[r²SCAN] RhIn₆Ge₂ (space group P6̄2m, hexagonal): interband ε2 (0.5 eV) = 98, interband ε2 (0.75 eV) = 75, interband ε2 (1 eV) = 68, interband ε2 (1.25 eV) = 59, interband ε2 (1.5 eV) = 47, interband ε2 (2 eV) = 32
[r²SCAN] SrNiAuGa2 (space group P4/nmm): interband ε2 (0.5 eV) = 53, interband ε2 (0.75 eV) = 46, interband ε2 (1 eV) = 44, interband ε2 (1.25 eV) = 25, interband ε2 (1.5 eV) = 26, interband ε2 (2 eV) = 13
[r²SCAN] ScMg5Cu6 (space group Cmmm): interband ε2 (3 eV) = 7.3, interband ε2 (5 eV) = 4.6
[r²SCAN] Ta₃SiC₂ (space group P6₃/mmc, hexagonal): interband ε2 (0.5 eV) = 80, interband ε2 (0.75 eV) = 69, interband ε2 (1 eV) = 48, interband ε2 (1.25 eV) = 31, interband ε2 (1.5 eV) = 24, interband ε2 (2 eV) = 21
[r²SCAN] LaNi₂In₂ (space group C2/m, monoclinic): interband ε2 (3 eV) = 12, interband ε2 (5 eV) = 7.8
[r²SCAN] Sr₂Pd₄Zn₃Ga (space group P4̄m2, tetragonal): interband ε2 (0.5 eV) = 83, interband ε2 (0.75 eV) = 56, interband ε2 (1 eV) = 42, interband ε2 (1.25 eV) = 28, interband ε2 (1.5 eV) = 20, interband ε2 (2 eV) = 12
[r²SCAN] Tl2AgF6 (space group P42/mnm): interband ε2 (0.5 eV) = 0.05, interband ε2 (0.75 eV) = 0.05, interband ε2 (1 eV) = 2.2, interband ε2 (1.25 eV) = 4.2, interband ε2 (1.5 eV) = 2.5, interband ε2 (2 eV) = 1.3
[r²SCAN] PtZnSi (space group Pnma): interband ε2 (0.5 eV) = 54, interband ε2 (0.75 eV) = 52, interband ε2 (1 eV) = 40, interband ε2 (1.25 eV) = 30, interband ε2 (1.5 eV) = 31, interband ε2 (2 eV) = 16
[r²SCAN+rVV10] La₅GeSe₄ (space group I4/m, tetragonal): interband ε2 (3 eV) = 5.0, interband ε2 (5 eV) = 7.6
[r²SCAN] Sr2Pd4AgSn3 (space group P-4m2): interband ε2 (3 eV) = 6.5, interband ε2 (5 eV) = 5.0
[r²SCAN] FeRh2Cu (space group Fm-3m): interband ε2 (3 eV) = 16, interband ε2 (5 eV) = 6.4
[r²SCAN+rVV10] Sc₅HfSb₆ (space group C2/m, monoclinic): interband ε2 (3 eV) = 14, interband ε2 (5 eV) = 7.7